First-principles data

diffusion Monte Carlo on cohesion (with LDA's fixed nodes) run on orthorhombic calcium dichloride [#58] finished: DMC cohesive energy = 4.31 eV atom⁻¹ [observed: cohesive energy = 290.7 kcal/mol, or 4.202 eV per atom]
DFT-r2SCAN run on Bi2 O6 Ra3(101) surface [#139] finished: surface energy = 0.31 J/m²